Simulation summary

DFT-HSE06 predicts that TiSi₂C₃ (#156) (on the lattice of TaSi2C3) has a lowest optical phonon at the zone centre (negative if imaginary) of 142.5 cm⁻¹.
WC predicts that ZrAuZn4 (P6/mmm) has a density of states within about 0.2 eV of the Fermi level of 0.406 states/eV per atom.